Simulation summary

| crystal | space group | system | theory | remark | result |
|---|---|---|---|---|---|
| ScOsGe | P-62m | (10-10) surface, 6.0 Å film | SevenNet-l3i5 (machine-learned potential) | - | surface energy 1.6 J/m² |
| ordered Rb0.5Na0.5HgBr3(11-20) | R-3 | 10.7 Å film | PET-OMat-S (machine-learned potential) | doubtful: the cells may differ in a second way, such as a distortion that only some of them made, so their differences needn't come from the stated change | surface energy 0.0 J/m² |
| Mg4Pt2Ag | R-3m | (10-11) surface, 11.5 Å film | LDA | - | calculated Eg 0.0 eV |
| Ta5Mo4(110) | I4/mmm | 13.6 Å film | MACE-MPA-0 (machine-learned potential) | - | surface energy 2.7 J/m² |